Calculated properties

With r2SCAN meta-GGA, we obtain for V3Zn2Ga2Al5 (P4/mmm, #123) a min. optical phonon freq. (Γ point) of 107 cm⁻¹ and a maximum zone-center phonon frequency without the nonanalytic correction of 401 cm⁻¹.

With r2SCAN meta-GGA, we obtain for Zr2CH (P3m1, #156) a min. optical phonon freq. (Γ point) of 168 cm⁻¹ and a maximum zone-center phonon frequency without the nonanalytic correction of 1276 cm⁻¹.

With r²SCAN+rVV10, we obtain for MgBrCl (P-3m1) a min. optical phonon freq. (Γ point) of 13 cm⁻¹ and a highest zone-centre vibrational frequency including the LO shift of 369 cm⁻¹.